crystal  symmetry  case  theory  remark  result
gallium mononitride  -  silicon incorporated on the nitrogen sublattice, uncharged defect with 1 unpaired spin, mean over directions  PBEsol (partly with r²SCAN force constants) + T-matrix and Boltzmann transport  the same calculation in r2SCAN missed its lab check; leaves out scattering by the defect's spin or reorientation; the change in the bonds probably reaches beyond the atoms calculated; from a small supercell, whose images affect the defect strongly  lattice thermal conductivity at 300 K (1e17 defects/cm³) 224 W/(m K); lattice thermal conductivity at 300 K (1e18 defects/cm³) 216 W/(m K); lattice thermal conductivity at 300 K (1e19 defects/cm³) 169 W/(m K); lattice thermal conductivity at 300 K (1e20 defects/cm³) 75.9 W/(m K)
C replacing O, plus added F, near the interface of an amorphous HfO2 layer on amorphous InGaZnO4  -  3.1 Å from interface 1 on the amorphous InGaZnO4 side  HSE06  one site in one model; one charge is only metastable; includes a wider rearrangement of the stack; an unsure charge correction; this method missed its lab check  transition level above valence band of amorphous InGaZnO4 (+5/+3) 3.87 eV
a-GaZnO (Ga:Zn = 2:1)  -  O atom (bonded to 3 Ga at 1.84 to 1.91 Å), non-defective cell, melt-quench realization 8  r2SCAN  such values missed their lab check; a learned potential made the glass  quadrupole coupling C_Q of ¹⁷O 5.20 MHz; field-gradient asymmetry η 0.51
aluminium arsenide  -  interstitial titanium (Ti_{i}) diffusion, path: the lowest for long-range travel, charge +1  PBEsol  not checked against measurements  lowest principal value of the saddle's elastic dipole less the ground state's orientation average (positive if it expands the crystal) 3.1 eV; middle principal value of the saddle's elastic dipole less the ground state's orientation average (positive if it expands the crystal) 6.7 eV; highest principal value of the saddle's elastic dipole less the ground state's orientation average (positive if it expands the crystal) 6.7 eV
δ-ZnCl2 (100) slab  -  reaction ZnI2* → Zn vacancy + ZnI2(g) at a top Zn atom (originally bonded to 4 Cl), lateral cell area of 1.82 nm²  rev-vdW-DF2//r²SCAN+rVV10  not checked against measurements  desorption energy of the etch product 2.15 eV
wurtzite GaN with Ca on 8.33% of the cation sites and Nb on 4.17% of the cation sites  -  stress-free, one quasi-random Ga42Ca4Nb2N48 cell, single domain  r2SCAN  not checked against measurements  piezoelectric constant e33 0.94 C/m²; piezoelectric constant e31 -0.40 C/m²; piezoelectric constant e15 -0.27 C/m²; piezoelectric constant e31,f of a clamped film -0.72 C/m²
Al2SiO5/GaN(0001) interface with a nearby nitrogen vacancy  -  1.5 Å into the GaN from its (0001) gallium-face interface with Al2SiO5 (interface 1)  HISS  one site in one model; a metastable level in HSE06; the defect moves or rebonds away from this site; includes a wider rearrangement of the stack; the same calculation in HSE06 missed its lab check  transition level above valence band of GaN (+3/+2) 3.13 eV; transition level above valence band of GaN (+2/+1) 2.59 eV
monoclinic hafnium(IV) oxide  P21/c, monoclinic  pair made of tin incorporated on the hafnium sublattice and an interstitial lithium atom, charge 0, spin 1/2, about C1 symmetry, nucleus: O with 2 Hf at 2.03 to 2.13 Å, 1 Sn at 2.14 Å and 1 Li at 2.22 Å, 2.14 Å from the atom with the most spin  r²SCAN on HSE06 geometries  this charge is never the stable one; the sign means little, as η is near 1  quadrupole coupling eQVzz/h of ¹⁷O 1.73 MHz
nickel  Fm-3m, cubic  ledge along [010] on the (100)-oriented surface, vicinal model: unreconstructed (501), single-height steps, terrace width = 8.7 Å  PBEsol  -  lowering of the step energy by relaxation (per period) 58 meV; number of missing neighbours per period (within 2.94 Å, beyond the terraces') 2; step period 3.46 Å; step height 1.73 Å
4H-carborundum  -  pair made of boron incorporated on the carbon sublattice and an interstitial fluorine atom, 4H polytype, charge +1, Cs symmetry, local vibrational mode: the 2nd highest of 2, in a phonon gap  PBEsol at r²SCAN's lattice  its lab check passed, but had no case like this  harmonic wavenumber 645 cm-1
amorphous In-Ga oxide (In:Ga = 1:5)  -  Ga atom (neighbours O at 1.78, 1.91 and 1.92 Å; H at 1.59 Å; nearest metal Ga at 2.97 Å; 1.59 Å from the defect) at an O vacancy holding one H (charge +1; as H on metal; the missing O was bonded to 4 Ga; nearest metals Ga at 1.9 Å, Ga at 2.2 Å, Ga at 2.3 Å, Ga at 2.5 Å and Ga at 3.3 Å)  HSE06 ΔSCF on r²SCAN geometries  not checked against measurements; a learned potential made the glass; without the cell's charged background, about 0.2 eV higher per unit of positive charge  core-level Ga 2p binding-energy shift (relative to its element's mean in the defect-free film) -0.13 eV
the reaction CoH(PF3)4* → Co(PF3)4* + H* on Si-terminated CoSi2(111) precovered with 8.1 H per nm²  -  1.49 nm² cell  RPBE//rev-vdW-DF2  the layer has a lower arrangement that the search missed; the reactant is unbound in this method, so this means little  activation barrier from the adsorbed reactant 0.64 eV
hafnium(IV) carbide  Fm-3m, cubic  vacancy-mediated migration of indium, substitutional on the Hf site, paired with V_Hf  PBEsol on r²SCAN geometries  the same calculation in r2SCAN missed its lab check; a lower resting form isn't counted; a lower path may be missing  activation energy of diffusion at a fixed vacancy concentration 3.02 eV
A-type lanthanum sesquioxide  -  chromium incorporated on the lanthanum sublattice, μ_tot(q = +4) = 1 μB, μ_tot(q = +3) = 0 μB  HSE06  an unsure charge correction; such values missed their lab check  effective phonon energy (charge +4, along the +4/+3 configuration coordinate) 22 meV; relaxation energy (charge +3, from the geometry of charge +4) 1.11 eV; Huang Rhys factor (charge +3, from the geometry of charge +4) 37; effective phonon energy (charge +3, along the +4/+3 configuration coordinate) 25 meV; emission width at 0 K (electron capture at charge +4) 0.45 eV
fivefold-coordinated site on GaF3(01-12)  -  reaction GaH2* + F* + SiH4(g) → GaH3* + SiH3F(g) at a top Ga atom (originally bonded to 5 F), lateral cell area of 2.01 nm²  ωB97M-V//r²SCAN+rVV10  not checked against measurements; a state may be metastable  reaction energy of the ligand's uptake 0.24 eV
beta-gallium sesquioxide  C2/m, monoclinic  antimony incorporated on the gallium sublattice, 6-fold O-coordinated Ga site, mean distance 2.00 Å, total magnetic moment 0 μB for q = +2 and 1 μB for q = +1  HSE06  one charge is never the lowest (negative U); such values missed their lab check  relaxation energy (charge +2, from the geometry of charge +1) 1.37 eV; Huang Rhys factor (charge +2, from the geometry of charge +1) 23; effective phonon energy (charge +2, along the +2/+1 configuration coordinate) 55 meV; effective phonon energy (charge +1, along the +2/+1 configuration coordinate) 43 meV
Ta diffusion along the Σ7 (21-30)[0001] symmetric tilt grain boundary in hcp Ru  -  -  RPBE  the same calculation in r2SCAN missed its lab check  segregation energy from its most stable site in bulk Ru (negative if bound) -0.97 eV
elementary step Ru(CH3CH(CH2)CH3)F4* → RuF4* + CH3CH(CH2)CH3* over Al–Ru-terminated RuAl(110)  -  -  r²SCAN+rVV10//rev-vdW-DF2  this method puts whole depositions too far uphill; the energy of spin polarization is rev-vdW-DF2's; the slab's lower magnetic state isn't used  reaction energy (each species adsorbed separately) -0.59 eV
hydrogen-covered germanium (110) surface  -  reaction SiH3CH3(g) + H* → SiH2CH3* + H2(g) (exchange with a surface group; the two bonds swap partners) at a surface Ge atom, 1.36 nm² slab cell  r²SCAN+rVV10  -  zero-point correction to the activation barrier (from the adsorbed state) -0.04 eV; zero-point correction to the transition-state energy (relative to the separated reactants) -0.01 eV; zero-point correction to the adsorption energy before reaction 0.03 eV; zero-point correction to the reaction energy (from the separated reactants to the separated products) -0.10 eV
amorphous In-Ga-Zn oxide (In:Ga:Zn = 2:1:3)  -  In atom (bonded to 6 O; 3.45 Å from the defect) at an O vacancy holding one H (charge +1; as H on metal; the missing O was bonded to 3 In and 1 Zn; nearest metals In at 2.0 Å, Zn at 2.3 Å, In at 2.4 Å, In at 2.5 Å and Zn at 2.8 Å)  LAK on r²SCAN geometries  such values missed their lab check, which had only other elements; a learned potential made the glass  quadrupole coupling C_Q of ¹¹⁵In -225 MHz
vacancy-compensated Mg-doped Pca2₁ Hf0.75Zr0.25O2, Mg on 3.12% of cation sites and vacancies on 1.56% of O sites  -  zero pressure, single Hf23Zr8MgO63 SQS realization, uniform (no nucleation or domain walls) switching via Pbcm with through-plane O displacement past the cations  HSE06 on r²SCAN+rVV10 geometries  not checked against measurements  switching barrier 177.8 meV per formula unit
adsorbate-free (100) surface of Si0.5Ge0.5 with p(2×2)-ordered tilted dimers  -  Cl atom (in Cl3Ti; bonded to Ti, and to Si of the surface; one of 2 alike) of reacted TiCl4 (split into Cl3Ti (on Ge and Si) and Cl (on Si)), adsorbate coverage of 0.82 per nm²  HSE06 ΔSCF on r²SCAN+rVV10 geometries  not checked against measurements; one random arrangement of the alloy; other products may be lower  core-level Cl 2p3/2 binding-energy shift (relative to Cl bonded to Ti in gaseous TiCl4) -1.46 eV
anatase-type TiO2 with a clean exposed (101) plane  -  ordered monolayer of C6H6O (R-OH → RO* + H*, R = phenyl, H* on a surface anion), 1-molecule cell, 2.58 molecules/nm²  optB88-vdW on rev-vdW-DF2 geometries  this kind of calculation missed its lab check; such changes were mostly too negative  change in work function on coating (the step in the vacuum level, with no band bending) -0.99 eV
borophosphosilicate glass (Si28B6P4O75, B:P:Si = 3:2:14)  -  reaction B-O + H2S → B-SH + H-O of one molecule with one B-O bond, at the transition state for a representative 1.38 Å B–O bond, attacked B coordinated by 3 O, leaving O by 1 B and 1 P at 142° to the bond  r²SCAN+rVV10  the glass is a bond-switching model  Bader charge of the attacked B 2.28 e; Bader charge of the leaving O -1.47 e; Bader charge of the molecule's S -0.42 e; Bader charge of the transferred H 0.50 e
pristine Co(0001) surface  -  reaction Cl* + H* → HCl (ligand's removal by adsorbed hydrogen; following HCl → Cl* + H*), 0.84 nm² slab cell  RPBE//r²SCAN+rVV10  not checked against measurements  reaction energy (to the separated products) 1.32 eV; reaction energy (to the adsorbed products, before desorption) 1.51 eV; desorption energy of the gaseous product -0.19 eV
amorphous indium gallium zinc oxide with an atomic ratio of In:Ga:Zn = 2:1:2  -  O atom (of those within 4 Å) whose 1s level changes most at interstitial H (charge -1)  HSE06 on r²SCAN geometries  such values missed their lab check; a learned potential made the glass; some sites aren't minima in HSE06; some sites include a lasting rearrangement of the glass; most sites probably have a lower form  size of the quadrupole coupling C_Q of ¹⁷O (mean over the 5 sites where it's bonded to 1 In, 1 Ga and 1 Zn) 4.49 MHz; size of the quadrupole coupling C_Q of ¹⁷O (mean over the 4 sites where it's bonded to 1 In and 3 Zn) 3.18 MHz
boron nitride  F-43m, cubic  boron-on-nitrogen antisite defect, μ_tot(q = -1) = 1 μB, μ_tot(q = -2) = 0 μB  HSE06  -  transition level above valence band (-1/-2) 3.84 eV; transition level below conduction band (-1/-2) 1.95 eV
near-interface Si dangling bond with one Ge and two Si back-bonds under HfO2/SiO2 on Si-strained Si0.75Ge0.25(001)  -  0.4 Å into the Si0.75Ge0.25 from interface 1, the upper (001) face of Si0.75Ge0.25 against SiO2, total charge 0, reaction: Si• + NH3 → Si-NH2 + H  r²SCAN+rVV10  one path at one site in one model; the bonds that change differ from those named; the released atom ends up bonded, not free; not checked against measurements  forward barrier 1.41 eV
hydroxylated α-Al2O3(0001) (15.3 bridging OH nm⁻²)  -  reaction O-GaEt2* + H2O → O-GaEt(OH)* + C2H6 (co-reactant's ligand exchange; following O-H* + GaEt3 → O-GaEt2* + C2H6; the grafted Ga is bonded to one O and one OH of the surface), periodic cell with a 1.37 nm² cross section  transition-state theory on rev-vdW-DF2//r²SCAN+rVV10  r2SCAN+rVV10 missed its lab check on barriers  log10 of the rate constant of crossing the barrier in s⁻¹ (from the adsorbed state, 300 °C) 5.0; log10 of the rate constant of crossing the barrier in s⁻¹ (from the adsorbed state, 400 °C) 6.3
amorphous In2O3  -  O atom (bonded to 4 In; 3.07 Å from the defect) at interstitial H (charge -1; as H on metal; nearest metals In at 2.0 Å, In at 2.1 Å, In at 2.4 Å, In at 2.8 Å and In at 3.3 Å)  r2SCAN  such values missed their lab check; a learned potential made the glass; usually not the lowest form at this charge  quadrupole coupling C_Q of ¹⁷O -1.86 MHz; field-gradient asymmetry η 0.26
reaction Rh(C2H4)2(Cp)* → Rh(cyclo[CCHCHCHCH])(C2H4)2* + H* on Rh(111)  -  -  harmonic transition-state theory on RPBE//rev-vdW-DF2  an adsorbate's ring lies on the surface, and has nearly left its metal  log10 of the backward rate constant in s⁻¹ (300 °C, per site at unit coverages) 0.3
amorphous In3GaZn2O8 capped with amorphous HfO2  -  O atom (bonded to 1 O at 1.47 Å and 2 Hf at 2.16 to 2.20 Å; bonded to the added O; 0.1 Å into the amorphous HfO2 from the interface) at interstitial O (charge 0; 0.4 Å into the amorphous In3GaZn2O8 from the interface) in a stack  HSE06 ΔSCF  atoms' shifts narrowly missed their lab check; one small model of the interface  core-level O 1s binding-energy shift (relative to the same atom without the defect) 2.43 eV